| formula | case | functional | minimum Pt–N interatomic distance in charge state +1 [Å] | displacement of Pt from the lattice site in charge state +1 [Å] | minimum Pt–N interatomic distance in charge state 0 [Å] | displacement of Pt from the lattice site in charge state 0 [Å] | minimum Pt–N interatomic distance in charge state -1 [Å] | displacement of Pt from the lattice site in charge state -1 [Å] |
|---|---|---|---|---|---|---|---|---|
| hexagonal boron nitride | Pt(B) center | r²SCAN+rVV10 | 1.96 | 1.26 | 1.96 | 1.34 | 2.02 | 1.34 |